Simulation summary

* IrSi (Pm-3m), on the lattice of CoSi: PW91 (remark: without LO-TO splitting) top optical phonon 355 cm⁻¹
* α-GaPO4: MACE-MPA-0 (machine-learned potential) energy relative to the C2221 structure 8.68 meV/atom